Ti6InSb (Amm2) was studied in r2SCAN, where its bulk modulus equals 113 GPa.
Within AFQMC on cohesion (with the RPA's size correction), TiSi2-type RuAl$_{2}$ is found to have a cohesive energy by AFQMC of 5.45 eV per atom and a share of the cohesive energy that comes from correlation of 68 %.
In1 Si1 Te3 (P$\bar{3}$1m) was studied in r2SCAN+rVV10, where its shear modulus equals 16 GPa and its Young's modulus equals 40 GPa.
Within HSE06, O4 V1 W1 (Pbcn) is found to have a calculated band gap of 1.2 eV.